MgPt5Sn (space group P4/mmm) / TM / density of states within about 0.4 eV of the Fermi energy 0.637 states/eV per atom
IrSi3Th (space group I4mm) / PBEsol / density of states within about 0.4 eV of the Fermi energy 0.404 states/eV per atom
Fe12PdPt3 (space group Im-3m) / PBEsol / density of states within about 0.4 eV of the Fermi energy 1.218 states/eV per atom / spin polarization ratio near the Fermi energy -32.64 % / largest single-site spin moment (m_max) 2.606 μB / magnetocrystalline anisotropy energy (positive for an easy axis) 0.000 meV/atom / MAE per unit volume (positive for easy-axis anisotropy) 0.000 MJ/m³ / m_L (most magnetic element) 0.076 μB
Al3Co (space group Cmcm), neutral B interstitial defect (B_i), 24-atom cell / PBEsol / density of states within about 0.4 eV of the Fermi energy 0.368 states/eV per atom
Al3Cu3Ti2 (space group Pmmm), Al-site In (In_Al) (site 2 of 3), 1 in 12 / HSE06 / density of states within about 0.4 eV of the Fermi energy 0.541 states/eV per atom
Al3Co3Si4 (space group Im-3m) / optB86b-vdW / density of states within about 0.4 eV of the Fermi energy 0.290 states/eV per atom
Se4SnTi (space group P-1) / r²SCAN+D3(BJ)-ATM (remark: doubtful: the cell's symmetry or starting geometry may have kept it from a lower structure) / density of states within about 0.4 eV of the Fermi energy 0.285 states/eV per atom
Sn3Si5C3Ge5 (space group Pm), P substituting for Ge (site 1 of 5), 1 in 10 / HISS / density of states within about 0.4 eV of the Fermi energy 0.111 states/eV per atom
MgHf2In3 (space group P4/mmm) / PBEsol / density of states within about 0.4 eV of the Fermi energy 0.533 states/eV per atom
C4Ti2WZr (space group C2/m) / HSE06 / density of states within about 0.4 eV of the Fermi energy 0.243 states/eV per atom
GeNbPd (space group P-62m), neutral Nb-on-Ge antisite (Nb_Ge) (next to 3 Nb and 6 Pd), 27-atom cell / MS-PBEl (remark: doubtful: the average over energy may be far from the value at the Fermi level itself, and can even change the other way) / density of states within about 0.4 eV of the Fermi energy 0.716 states/eV per atom
Sc3S4 (space group P-1), O substituting for S (5-fold site), 1 in 16 / r²SCAN+D3(BJ) / density of states within about 0.4 eV of the Fermi energy 0.303 states/eV per atom
Mg9LaGa3 (space group P-1), In substituting for Mg (12-fold site), 1 in 18 / SG4 / density of states within about 0.4 eV of the Fermi energy 0.412 states/eV per atom
MoNb3 (space group Fm-3m) / MS-B86bl / density of states within about 0.4 eV of the Fermi energy 1.107 states/eV per atom
S4Se2Sn2Ta (space group P-3m1), Sn-site Al (Al_Sn), 1 in 8 / HISS / density of states within about 0.4 eV of the Fermi energy 0.240 states/eV per atom
Cr3N2 (space group R-3c) / HSE06 / density of states within about 0.4 eV of the Fermi energy 0.603 states/eV per atom